Simulation summary

The reaction Hf(NMe2)4 → C8H23HfN4* + H* (by C-H scission; Hf(NMe2)4 = tetrakis(dimethylamido)hafnium) at a full inhibitor layer of butylsilane (bound by SiH3(nBu) → SiC4H10* + H2; 6.3 per nm²) on bare Ru(0001) (1.57 nm² cell, gas at 10 Pa) was studied in transition-state theory on optB88-vdW//r2SCAN+rVV10 (remark: not checked against measurements; a surface atom is drawn up, over an unknown barrier; from a constrained structure, not a true saddle; the final products' energy is unknown; the inhibitors move aside, over an unknown barrier; the reference layer relaxed to a lower form; with estimated vibrations), where its log10 of the net rate per site in s⁻¹, ignoring competing reactions (150 °C) equals -83.6, its log10 of the net rate per site in s⁻¹, ignoring competing reactions (250 °C) equals -68.9 and its log10 of the net rate per site in s⁻¹, ignoring competing reactions (350 °C) equals -58.9. Within RPBE//r2SCAN+rVV10, the reaction RuO4 → RuO3* + O* on bare Cu(100) surface (1.01 nm² cell) (remark: r2SCAN+rVV10 missed its lab check on barriers; a higher saddle may lie on the way; the path was followed in a higher electronic state) is found to have an activation barrier (from the adsorbed state) of 0.36 eV and a transition-state energy (relative to the separated reactants) of -0.87 eV. The reaction O-H* + Hf(NEtMe)4 → O-Hf(NEtMe)3* + HNEtMe (Hf(NEtMe)4 = tetrakis(ethylmethylamido)hafnium) at a full inhibitor layer of ethanol (bound by EtOH + OH* → C2H5O* + H2O; 5.9 per nm²) on OH-terminated amorphous HfO₂ (6.7 OH nm⁻²) (1.19 nm² cell) was studied in HSE06-D3(BJ)//r2SCAN+rVV10 (remark: not checked against measurements; a lower path may exist; crowded by its periodic images; from a constrained structure, not a true saddle; one patch of a glass that a learned potential made), where its activation barrier (from the adsorbed state) equals 5.57 eV. Within transition-state theory on optB88-vdW//r2SCAN+rVV10, the reaction O-H* + Ru(PhEt)(Et-chd) → O-Ru(Et-chd)(PhEt·H)* (Ru(PhEt)(Et-chd) = (1-ethyl-1,4-cyclohexadiene)(ethylbenzene)ruthenium) on α-cristobalite SiO2(101) with 4.9 single silanols per nm² (1.63 nm² cell, gas at 10 Pa) (remark: r2SCAN+rVV10 missed its lab check on sticking probabilities; a lower path may exist; with estimated vibrations) is found to have a log10 of the rate constant of the reaction from the adsorbed state in s⁻¹ (250 °C) of -3.8. Within transition-state theory on optB88-vdW//r2SCAN+rVV10, the reaction HfI4 → HfI3* + I* at a full inhibitor layer of butanethiol (bound by BuSH → C4H9S* + ½ H2; 6.1 per nm²), less one molecule per cell, on bare W(110) surface (1.48 nm² cell, gas at 10 Pa) (remark: not checked against measurements; from a constrained structure, not a true saddle; the inhibitors move aside, over an unknown barrier; the reference layer relaxed to a lower form; the top may be a constrained point on the way into the layer; with estimated vibrations) is found to have a Arrhenius activation energy of the reaction from the adsorbed state (250 °C) of 2.23 eV, a log10 of the rate constant of the reaction from the adsorbed state in s⁻¹ (250 °C) of -9.0, a log10 of the reverse rate constant in s⁻¹ (250 °C) of 4.4 and a log10 of the forward rate per site in s⁻¹, ignoring the reverse reaction (250 °C) of -16.9. Within ωB97M-V//r2SCAN+rVV10, the reaction N-H* + Ru(EtCp)2 → N-Ru(EtCp)* + EtCpH (Ru(EtCp)2 = bis(ethylcyclopentadienyl)ruthenium) at a full inhibitor layer of 1,2-ethanedithiol (bound by ethanedithiol + NH2* → C2H5S2* + NH3; 3.4 per nm²) on NH₂/NH-terminated amorphous Si₃N₄ (4.3 NH₂/nm², 4.3 NH/nm²) (1.16 nm² cell) (remark: not checked against measurements; its edge-sharing tetrahedra may be unusually reactive; one patch of a glass that a learned potential made; the reference layer relaxed to a lower form; the slab has a lower form) is found to have a reaction energy (from the separated reactants to the adsorbed products) of 2.19 eV. The reaction [C7H6O]* + Mo(CO)6 → [C7H6O]Mo(CO)5* + CO at a full inhibitor layer of benzaldehyde (bound by benzaldehyde → benzaldehyde*; 2.2 per nm²) on clean TiN(100) (1.78 nm² cell) was studied in optB88-vdW//r2SCAN+rVV10 (remark: not checked against measurements; other bonds change too), where its reaction energy (from the separated reactants to the adsorbed products) equals 0.06 eV. The reaction Si-H* + GeCl4 → Si-Cl* + GeHCl3 on (110)-oriented silicon terminated with one hydrogen per topmost surface atom (1.25 nm² cell, gas at 10 Pa) was studied in transition-state theory on r2SCAN+rVV10 (remark: this method missed its lab check on sticking probabilities), where its log10 of the net rate per site in s⁻¹, ignoring competing reactions (150 °C) equals -17.6, its log10 of the net rate per site in s⁻¹, ignoring competing reactions (250 °C) equals -14.2, its log10 of the net rate per site in s⁻¹, ignoring competing reactions (350 °C) equals -11.9 and its log10 of the net rate per site in s⁻¹, ignoring competing reactions (450 °C) equals -10.2.